Computed values

Calculations on SnO4Se in No. 46 with r2SCAN shifted to the HSE06 gap yield a refractive index for 589 nm light polarised parallel to the a-axis of 1.92, a refractive index along the b axis at 589 nm of 1.93 and a nc(589 nm) of 1.85.
Calculations on Co2ZnF6 in No. 162 with r2SCAN+U yield a calculated minimum direct band gap of 3.71 eV.
With r2SCAN meta-GGA, we obtain for Ir2TiZrLa2 in No. 72 a mean Bader basin volume V_Bader of La of 25.0 Å^3, a mean Bader basin volume V_Bader of Zr of 15.5 Å^3, a mean Bader basin volume V_Bader of Ti of 10.8 Å^3 and a mean Bader basin volume V_Bader of Ir of 32.9 Å^3.
Calculations on ZnAuRh in No. 194 with r2SCAN meta-GGA yield an ε″ (interband, 0.5 eV) of 30, an ε″ (interband, 0.75 eV) of 36, an ε″ (interband, 1 eV) of 32, an ε″ (interband, 1.25 eV) of 31, an ε″ (interband, 1.5 eV) of 41 and an ε″ (interband, 2 eV) of 19.
Calculations on CdSrLi2Cl6 in No. 15 with r2SCAN+rVV10 yield an electron effective mass of 0.65 m_0.
With r2SCAN meta-GGA, we obtain for ZnCuRu2Sc4 in No. 166 a shear modulus of 43.9 GPa, a Young modulus of 117 GPa, a Poisson's ratio (μ) of 0.34, a ρ of 6.29 g cm⁻³, a modulus of hydrostatic compression of 121 GPa and an A^U of 0.12.
Calculations on K2SBr6 in No. 225 with r2SCAN+rVV10 yield a S–Br nearest-neighbor distance of 2.49 Å and a K–Br nearest-neighbor distance of 3.60 Å.
Calculations on Sc4NiGa in P21/m with r2SCAN meta-GGA yield a DOS at EF of 0.77 per eV per atom.
Calculations on Ta4Ca5O15 in No. 165 with r2SCAN meta-GGA yield a shear modulus of 73.4 GPa, a Young modulus of 190 GPa, a Poisson's ratio (μ) of 0.29, a ρ of 6.39 g cm⁻³, a modulus of hydrostatic compression of 153 GPa and an A^U of 0.11.
Calculations on Cd2CuRb3F9 in No. 12 with r2SCAN+U yield a cell volume per atom of 15.9 A^3/atom.
Calculations on Ca4IrGa12 in Im-3m with r2SCAN meta-GGA yield a DOS at EF of 0.50 per eV per atom.
With r2SCAN meta-GGA, we obtain for GaY5Se4 in No. 87 a real permittivity ε′ at 633 nm of 1.1 and an Im(ε) at 633 nm of 8.2.